Calculated properties

the decomposition of surface-bound Si₂H₆ to surface-bound SiH₃SiH₂ and H on Ru(0001) with 5.9 coadsorbed Cl atoms per nm² (1.02 nm² of surface per periodic cell) was studied in harmonic transition-state theory on r²SCAN+rVV10//rev-vdW-DF2 (remark: the same calculation in rev-vdW-DF2 missed its lab check on clean surfaces' barriers; an adsorbate has partly split), where its common logarithm of the rate constant of the back reaction in s⁻¹ per site, at 300 °C and unit coverages equals 6.8.
A vacancy–silicon defect pair (V_Hf–Si_Hf) in hafnium(IV) silicate in I4₁/amd, tetragonal (lowest-energy configuration for each charge state) was studied in HSE06 hybrid DFT (remark: not checked against measurements), where its V_rel (q = 0) equals 6.0 Å³.
Within RPBE on r²SCAN geometries, Be migration by the interstitial mechanism in HfB2 in P6/mmm (remark: not checked against measurements) is found to have an in-plane migration barrier, (001) plane of 1.61 eV, an upper bound on the migration barrier for three-dimensional diffusion of 1.76 eV, a relative energy of the true interstitial configuration, referenced to the most stable configuration with the atom on a host site of 0.47 eV and an activation energy for migration as a true interstitial, with no stop on a host atom's site of 1.14 eV.
An O atom (neighbours In at 2.16 Å (which has 5 O), In at 2.18 Å (5 O), In at 2.24 Å (5 O), In at 2.44 Å (6 O); 2.33 Å from the defect) at an O vacancy holding one H (charge +1; as H on metal; the missing O was bonded to 2 In and 1 Ga; nearest metals Ga at 1.9 Å, In at 2.3 Å, In at 2.6 Å, In at 3.2 Å and In at 3.4 Å) in a-In-Ga-O (cation ratio In:Ga = 2:1) was studied in r2SCAN meta-GGA (remark: not checked against measurements; a learned potential made the glass; without the cell's charged background, about 0.2 eV higher per unit of positive charge; with the core hole its sign may differ), where its initial-state O 1s core-level binding energy shift relative to the O average in the defect-free film equals 0.82 eV and its O 1s BE shift (initial state only, same atom, defective minus pristine) equals 0.61 eV.
A struck Si lattice atom in carborundum in P6₃mc, hexagonal (4H, one of the inequivalent sites, 4 bonds to C, 192-atom cell, T = 0 K, recoil ~3° off [0001], 3° off the vector to a bonded neighbor, impact parameter b = 0.1 Å for C lying 1.9 Å ahead) was studied in r²SCAN molecular dynamics, where its peak kinetic energy of the most energetic secondary recoil for a primary recoil of 35.7 eV equals 21.2 eV, its peak kinetic energy of the most energetic secondary recoil for a primary recoil of 42.8 eV equals 26.4 eV, its peak kinetic energy of the most energetic secondary recoil for a primary recoil of 51.4 eV equals 32.8 eV, its peak kinetic energy of the most energetic secondary recoil for a primary recoil of 56.3 eV equals 36.5 eV, its peak kinetic energy of the most energetic secondary recoil for a primary recoil of 61.6 eV equals 40.5 eV and its peak kinetic energy of the most energetic secondary recoil for a primary recoil of 67.5 eV equals 45.0 eV.
the aqueous equilibrium [Zr(OH)4(H2O)2] + C6H9N3O2 ⇌ [Zr(C6H8N3O2)(OH)3] + 3 H2O (ligand, in any protonation state: L-histidinate) was studied in ωB97M-V/SMD//B3LYP-D4 with no outer waters (remark: not checked against measurements, and ωB97M-V/SMD's mean absolute error on binding constants is 9.3 log units), where its log K value for the reaction at 25 °C equals 10.8 and its Δ_rG° at 25 °C equals -61.4 kJ/mol.
The band of the bend of NH bonded to two Si (the highest in wavenumber of 3 such; one mode per cell) at the reacting site before the step N-HfCl3* + NH3 → N-HfCl2(NH2)* + HCl (earlier: HfCl4 binds at N-H and loses Cl as HCl) on β-phase Si₃N₄ (0001) surface with areal densities of 6.0 NH₂/nm² and 6.0 NH/nm² (cell covering 1.5 square nanometres) was studied in r²SCAN+rVV10 (remark: such values missed their lab check in r2SCAN+rVV10), where its harmonic frequency ω equals 1213 cm⁻¹ and its harmonic frequency with H replaced by D equals 1003 cm⁻¹.
wurtzite AlN with 6.25% Mg and 2.08% W on the cation sublattice (zero stress, single Al₄₄Mg₃WN₄₈ SQS, homogeneous polarization switching via the nonpolar h-BN-like phase) was studied in r²SCAN+rVV10, where its cell volume per cation at the saddle point equals 19.97 Å³, its ratio of lattice constants c/a at the transition state equals 1.307 and its calculated band gap (at the transition state) equals 1.27 eV.
The reaction Zr(NMe3)* + 4 F* → Zr vacancy + ZrF4(NMe3)(g) at a top Zr atom (originally bonded to 6 F) on β-ZrF₄ (100) surface (simulation cell with a 1.54 nm² cross-section parallel to the surface) was studied in r²SCAN+rVV10 (remark: not checked against measurements), where its desorption energy of the volatile etch product equals 4.00 eV.
The band of the symmetric Ge-H stretch of GeH2 bonded to Ge (one mode per cell) at the reacting site after the step Ge2H6(g) → Ge2H5* + H* (at neighbouring atoms of two dimers in one row (bare Si and bare Ge)) on clean Si(001)-2×1 (2.4 nm² cell) was studied in rev-vdW-DF2 (remark: not checked against measurements; the product may have lower forms), where its per-cell infrared absorption intensity for light polarized normal to the surface equals 20 km/mol.
Within r²SCAN+rVV10, Hf₀.₅Zr₀.₅O₂:N in the monoclinic P21/c phase, N on 3.12% of the anion sublattice, compensating V_O on 1.56% of sites (in-plane cell vectors of the polar phase's (111) plane scaled by 0% biaxial strain, own orientation of lowest energy, one special quasi-random Hf₁₆Zr₁₆O₆₁N₂ cell) (remark: not checked against measurements; the monoclinic phase is strongly distorted) is found to have a mean static dielectric constant at fixed strain of 25.2, a static permittivity normal to the film at fixed strain, with its long axis at about 55° to the film's normal, its twofold axis at about 55° to the film's normal and the normal within its acute angle of 21.3, a one third of the trace of the optical dielectric tensor of 4.80, a smallest principal component of the clamped static dielectric tensor of 16.8, an intermediate principal clamped static permittivity ε^S of 23.6 and a highest principal component of the static clamped-strain permittivity of 35.2.
Vacancy-assisted manganese migration in Nb₄N₃ in I4/mmm, tetragonal (on the Nb sublattice, in a pair with one Nb vacancy) was studied in optB86b-vdW on r²SCAN geometries (remark: not checked against measurements), where its solute–vacancy binding enthalpy at 0 K (positive when the pair is bound) equals 0.06 eV.
Within HSE06 hybrid DFT, a magnesium–aluminum defect pair (Mg_Ga–Al_Ga) in gallium mononitride (charge state 0, total spin 1/2, approximate point group C1) (remark: may not be the lowest state of this charge; not fully relaxed; the cell is far too small for this state) is found to have a spin population summed over all Al atoms of 0.00 electrons, a spin population summed over all Ga atoms of -0.08 electrons, a spin population summed over all Mg atoms of 0.00 electrons and a spin population summed over all N atoms of 1.08 electrons.
Al(hfac)I2 adsorbed on Al/Cu-terminated θ-CuAl2(101) (hfac: hexafluoroacetylacetonate) was studied in detailed balance with unit sticking on optB88-vdW//rev-vdW-DF2 (remark: the same calculation in rev-vdW-DF2 missed its lab check on binding energies; some starts fell apart, so it may be short-lived), where its log₁₀ of the desorption rate coefficient in s⁻¹ at 200 °C equals -2.8, its log₁₀ of the desorption rate coefficient in s⁻¹ at 300 °C equals 0.9 and its log₁₀ of the desorption rate coefficient in s⁻¹ at 400 °C equals 3.5.
Within LDA on r²SCAN+rVV10 geometries, a substrate-free HfO₂ film 8 cation layers thick, cut parallel to the (100) plane of the tetragonal P42/nmc crystal (4 adsorbed H₂O per face per 37 Å² surface unit cell, indices based on a 3.6 × 3.6 × 5.2 Å unit cell) (remark: not checked against measurements; it may have no barrier to the lower form; some molecules are loosely bound and turn easily; sensitive to the arrangement of H; only metastable) is found to have an unsigned vacuum potential jump ΔV_vac between opposite faces of 0.05 eV.
Within optB88-vdW//rev-vdW-DF2, CH₃O on Mo(110) with 4.5 preadsorbed N(CH₃)₂ per nm² (1.12 nm² of surface per periodic cell) (remark: the same calculation in rev-vdW-DF2 missed its lab check on clean surfaces; the layer rearranges into a higher form than its reference, and a lower one may exist) is found to have a ΔE_form with CH₄, H₂O and H₂ gases as the energy reference of -0.25 eV and a change in adsorption energy relative to the clean surface (positive = weaker binding) of 0.38 eV.
Within HSE06 hybrid DFT, Mo on In's site next to interstitial F in bixbyite In2O3 in Ia-3 (charge 0, spin 1, on the In site with 6 O at a mean 2.19 Å, about C1 symmetry, nucleus: Mo with 6 O at 1.96 to 2.17 Å and 1 F at 2.07 Å, part of the defect and with the most spin) (remark: transition-metal guests' couplings missed their lab check; the orbital term is left out, and may be large) is found to have a ⁹⁵Mo Fermi-contact hyperfine constant of 89.9 MHz and an anisotropic ⁹⁵Mo hyperfine constant b (A∥ = a + 2b) of -11.2 MHz.
A surface O atom (bonded to 3 Ti, and to Ti of the adsorbate; 0.5 Å below the adsorbate-free surface's top heavy atom) beside the adsorbed product of the step Ti(OiPr)4 → Ti(OiPr)3* + OiPr* on bare anatase TiO2(101) (coverage 0.86 per nm²) was studied in r²SCAN on r²SCAN+rVV10 geometries (remark: the product may have lower forms), where its ground-state Bader charge of O equals -1.26 e and its final-state Bader charge of O, including the core-hole charge equals -0.81 e.
Within HSE06 on r²SCAN geometries, a Ga atom (bonded to 4 O; 2.73 Å from the defect) at interstitial H (charge -1; as a hydroxyl; nearest metals Ga at 2.3 Å, In at 2.6 Å, In at 2.7 Å, Ga at 2.7 Å and Ga at 2.7 Å) in a-In-Ga-O (cation ratio In:Ga = 1:1) (remark: such values missed their lab check; a learned potential made the glass; metals trap two of the electrons, and in HSE06 such forms are almost never as stable as charge +1; includes a lasting rearrangement of the glass) is found to have a quadrupole interaction constant C_Q of the ⁷¹Ga nucleus of 24.6 MHz.
A Ti atom (in Cl3Ti; bonded to 3 Cl, and to As of the surface) of the adsorbed product of the step TiCl4 → TiCl3* + Cl* on clean (110)-oriented GaAs surface (θ = 0.74 nm⁻²) was studied in HSE06 ΔSCF on r²SCAN+rVV10 geometries (remark: its lab check passed, but had no case like this; its calibration, in a metal, may not carry over; the product may have lower forms; less sure, as electrons probably drifted into a level that the hole pulls down; less sure for a transition metal in a compound), where its Ti 2p3/2 binding energy (referenced to the vacuum level of the adsorbate-free surface, calibrated to one measured line) equals 461.42 eV.
Within r2SCAN meta-GGA, an oxygen–hafnium defect pair (Oᵢ–Hf_Al) in sapphire (aluminum(III) oxide) (q = +1) is found to have an O Bader charge (one atom, 3.3 Å from the defect center) of -1.67 e, an O Bader charge (one atom, 3.4 Å from the defect center) of -1.67 e, an Al Bader charge (one atom, 3.7 Å from the defect center) of 2.51 e, an O Bader charge (one atom, 3.7 Å from the defect center) of -1.67 e and an O Bader charge (one atom, 3.8 Å from the defect center) of -1.67 e.
the reaction Mo(N(CH3)2)2* → Mo(CH3NCH2)(N(CH3)2)* + H* on Si-terminated Mo5Si3(110) was studied in r²SCAN+rVV10//rev-vdW-DF2 (remark: this method puts whole depositions too far uphill), where its energy of reaction with all species adsorbed separately equals -0.48 eV.
Within r²SCAN molecular dynamics, the recoil ejection of N from the surface of TiN(111), with a full layer of F in the places of the next N (kick along the outward normal to the N atom, which has 6 N-Ti bonds to the surface and lies 2.45 Å below the highest atom, 0.93 nm² cell at 0 K) (remark: not checked against measurements; it probably has to squeeze past another atom; from the kinematics of one elastic head-on hit from behind, so not a sputtering threshold) is found to have a minimum incident He ion energy to reach the recoil threshold of 24.8 eV, a minimum incident Ne ion energy to reach the recoil threshold of 17.7 eV, a minimum incident Ar ion energy to reach the recoil threshold of 22.3 eV, a minimum incident Kr ion energy to reach the recoil threshold of 34.9 eV, a minimum incident Xe ion energy to reach the recoil threshold of 49.2 eV and an electron beam energy at the knock-on threshold of 99.6 keV.
Hf(NEtMe)4 adsorbed on hydroxylated rutile SnO2(110), with 4.7 terminal OH and 4.7 bridging OH per nm² (coverage 0.58 per nm², reacted: HfC12H33N4 (with H from the surface, on O)) was studied in RPBE-D3//r²SCAN+rVV10 (remark: not checked against measurements; depends on the slab's thickness; other products may be lower), where its adsorption energy with surface reaction, referenced to the gas-phase molecule (exothermic negative) equals -2.04 eV.